{"compound": "Sc6SnAs2Te3", "space_group": "C2/m", "method": "r2SCAN meta-GGA", "R(450 nm) [%]": 36, "R(550 nm) [%]": 35, "R(633 nm) [%]": 37, "R(650 nm) [%]": 38}
{"compound": "BaNi2Ir", "space_group": "No. 160", "method": "r2SCAN meta-GGA", "R(450 nm) [%]": 53, "R(550 nm) [%]": 57, "R(633 nm) [%]": 60, "R(650 nm) [%]": 60}
{"compound": "CaIn4", "space_group": "C2/m", "method": "r2SCAN meta-GGA", "R(450 nm) [%]": 70, "R(550 nm) [%]": 68, "R(633 nm) [%]": 67, "R(650 nm) [%]": 67}
{"compound": "half-Heusler LiInGe", "space_group": "No. 216", "method": "r2SCAN meta-GGA", "R(450 nm) [%]": 47, "R(550 nm) [%]": 46, "R(633 nm) [%]": 47, "R(650 nm) [%]": 48}
{"compound": "ScGa2Ge", "space_group": "P4/mmm", "method": "r2SCAN meta-GGA", "R(450 nm) [%]": 70, "R(550 nm) [%]": 69, "R(633 nm) [%]": 67, "R(650 nm) [%]": 68}
{"compound": "ZrTl", "space_group": "P4/mmm", "method": "r2SCAN meta-GGA", "R(450 nm) [%]": 50, "R(550 nm) [%]": 48, "R(633 nm) [%]": 49, "R(650 nm) [%]": 48}
{"compound": "ordered Ba0.2Ca0.8Pd", "space_group": "No. 123", "method": "r2SCAN meta-GGA", "R(450 nm) [%]": 46, "R(550 nm) [%]": 64, "R(633 nm) [%]": 68, "R(650 nm) [%]": 69}
{"compound": "W2BeB", "space_group": "No. 38", "method": "r2SCAN meta-GGA", "R(450 nm) [%]": 47, "R(550 nm) [%]": 46, "R(633 nm) [%]": 50, "R(650 nm) [%]": 53}
{"compound": "Pd2ZnIn", "space_group": "No. 123", "method": "r2SCAN meta-GGA", "R(450 nm) [%]": 40, "R(550 nm) [%]": 44, "R(633 nm) [%]": 59, "R(650 nm) [%]": 62}
{"compound": "GaNb2Te4", "space_group": "No. 12", "method": "r²SCAN+rVV10", "R(450 nm) [%]": 43, "R(550 nm) [%]": 42, "R(633 nm) [%]": 40, "R(650 nm) [%]": 39}
{"compound": "ordered Hf0.75Ti0.25Ru", "space_group": "No. 47", "method": "r2SCAN meta-GGA", "R(450 nm) [%]": 52, "R(550 nm) [%]": 53, "R(633 nm) [%]": 55, "R(650 nm) [%]": 55}
{"compound": "BaSr2In", "space_group": "Immm", "method": "r2SCAN meta-GGA", "R(450 nm) [%]": 43, "R(550 nm) [%]": 50, "R(633 nm) [%]": 56, "R(650 nm) [%]": 57}
{"compound": "BaPtIn2Ge", "space_group": "I4mm", "method": "r2SCAN meta-GGA", "R(450 nm) [%]": 54, "R(550 nm) [%]": 58, "R(633 nm) [%]": 54, "R(650 nm) [%]": 54}
{"compound": "Sr2Au4ZnGa3", "space_group": "P-4m2", "method": "r2SCAN meta-GGA", "R(450 nm) [%]": 69, "R(550 nm) [%]": 70, "R(633 nm) [%]": 67, "R(650 nm) [%]": 66}
{"compound": "ordered Hf0.2Ti0.8Ru", "space_group": "No. 123", "method": "r2SCAN meta-GGA", "R(450 nm) [%]": 62, "R(550 nm) [%]": 58, "R(633 nm) [%]": 58, "R(650 nm) [%]": 58}
{"compound": "MgZr3Ru2", "space_group": "No. 123", "method": "r2SCAN meta-GGA", "R(450 nm) [%]": 47, "R(550 nm) [%]": 55, "R(633 nm) [%]": 62, "R(650 nm) [%]": 62}